Computed values

## HfZrSi2As2 [P4mm]
OFR2 results
computed band gap: 0.00 eV